Calculations on heavily doped InGaZnO₄ (R3m) in which 1.4×10²¹ rhenium atoms per cm³ replace 11.1% of the zinc atoms (crystal with Ga and Zn on separate layers, periodic array of neutral dopants, at the pristine r2SCAN lattice, dopant site point group 1, spin-orbit coupling not included) with TASK on r2SCAN geometries (remark: not checked against measurements; another form is close in energy, and other methods may prefer it) yield a calculated mean energy of the fourth-lowest majority-spin Re d level in the gap (above the valence band edge) of 2.19 eV, a calculated bottom of the fourth-lowest majority-spin Re d level in the gap (above the valence band edge) of 2.16 eV, a calculated top of the fourth-lowest majority-spin Re d level in the gap (above the valence band edge) of 2.24 eV, a filling of the fourth-lowest majority-spin Re d level in the gap of 100 % and a share on Re of the fourth-lowest majority-spin Re d level in the gap of 64 %.